Simulation summary

Compound	Space group	System	Method	Remark	Electron affinity χ [eV]
rock-salt lead polonide(110)	-	t_film = 11.6 Å	TASK	-	3.79
hexagonal AgAuAl2O4(11-20)	P-6m2	t_film = 4.3 Å	DFT-PBEsol	-	3.88
Ga2SeS	P2/m	sheet, 2 layers	HISS	-	3.44
monoclinic ZrPt2S6	C2/m	sheet, 1 layer thick	r2SCAN+D3(BJ)	-	4.86
monoclinic In3GaAl2N6(100)	C2	t_film = 14.9 Å	DFT-r2SCAN	-	4.22
rhombohedral ZrSHCl	R3m	sheet, 1 layer thick	DFT-PBEsol	doubtful	4.55
monoclinic ordered Sc2S0.5Te2.5(010)	C2/m	t_film = 7.8 Å	DFT-HSE06	-	4.29
ordered In0.5Ga0.5S0.5Se0.5	-	sheet	DFT-PBEsol	-	4.55
Pb4CdS5	I4/m	(001) surface, 8.8 Å film	r2SCAN+rVV10	-	3.30
trigonal ZrGe2O6(10-11)	P-31m	t_film = 12.4 Å	DFT (LDA)	-	4.23
Sr3BeN2O	P4/mmm	(110) surface, 7.9 Å film	DFT-PBEsol	-	1.96
monoclinic ZnSb2(100)	P21/c	t_film = 9.8 Å	DFT-HSE06	-	3.50
monoclinic Na2ZrSe3(010)	C2/m	t_film = 6.0 Å	vdW-DF-cx	-	4.56
Na2CdSnS4	I-4	(100) surface, 12.9 Å film	DFT-r2SCAN	-	3.84
Hf3PtS8	-	neutral Hf vacancy (site 1 of 2) in a sheet, 36-atom cell	vdW-DF2	-	5.12
tetragonal ordered CuIn0.5Al0.5Se2(100)	I-42m	t_film = 8.5 Å	DFT-HSE06	-	4.04
Sc6AlN7	C2/m	(100) surface, 9.8 Å film	HSEsol	-	2.42
monoclinic InGeS3	C2/m	sheet, thickness of 2 layers	r2SCAN+D3(BJ)	-	4.78
IrSF	-	sheet	r2SCAN+rVV10	doubtful	3.80
YAlN2	Pna21	(010) surface, 7.0 Å film	DFT-HSE06	-	1.58
ordered Mg0.2Cd0.2Zn0.6Te	-	(010) film, thickness t ≈ 9 Å (ordered-cell indices)	DFT-HSE06	-	3.07
double perovskite calcium magnesium tungstate(010)	-	t_film = 11.1 Å	DFT-HSE06	-	2.75
zircon-type gadolinium vanadate(100)	-	t_film = 7.2 Å	DFT-HSE06	-	3.71
monoclinic Ag2MnCr2S6(110)	C2/m	t_film = 10.1 Å	DFT-r2SCAN	-	4.86
ZrSnSe4	-	sheet	DFT-HSE06	-	6.00
monoclinic Ba4SbI5(010)	C2/m	t_film = 10.1 Å	HSE12	-	2.02
MgSn2O3	Pmm2	sheet, 2 layers	HSE06+D3	doubtful	1.62
monoclinic Tl4ZrSe4	C2/m	sheet, thickness of 2 layers	vdW-DF	-	3.28
monoclinic NbO2 (niobium dioxide)	P21/c	(001)-oriented surface, t_film = 10.1 Å	DFT-PBEsol	-	4.30
rhombohedral SrIn2P2(11-20)	R-3m	t_film = 4.1 Å	DFT-r2SCAN	-	2.53
rhombohedral GaGeSe	R-3m	sheet, 1 layer thick	PBEsol+D3(BJ)	-	4.43
monoclinic Ga2Se5	C2/m	sheet, 1 layer thick	MGGAC	-	3.82